Calculated properties

Crystal & Space group & Case & Method & Theoretical band gap [eV] \\
\hline
ordered Hg₀.₂Zn₀.₈S₀.₈Se₀.₂ (100) & No. 44 & 7.8 Å thick film & PBEsol+D3(BJ) & 1.75 \\
BaCuBSe3 & C2/m & (001) surface, 14.1 Å film & vdW-DF & 1.12 \\
CaRuSn & P4/nmm & - & TASK & 0.00 \\
MgNiO₃ (0001) & No. 148 & 4.5 Å thick film & TASK & 1.80 \\